DFT results

SiO2 in P6222, at 9 GPa by non-SCC DFTB (tight binding) => enthalpy difference with respect to the P3121 structure 93.70 meV per atom